Calculations on Fe replacing Mo in La2MoO5 (#87) (1 in 4) with GGA-PBEsol yield a density of states within about 0.4 eV of the Fermi level of 0.173 states/eV per atom, a spin polarisation near the Fermi level of -5.69 %, a net spin moment of the cell of 1.936 μB and a largest spin moment on one atom of 1.126 μB.
Calculations on Li replacing Ga in MAX-phase niobium gallium carbide (1 in 8) with GGA-PBEsol yield a density of states within about 0.4 eV of the Fermi level of 0.410 states/eV per atom.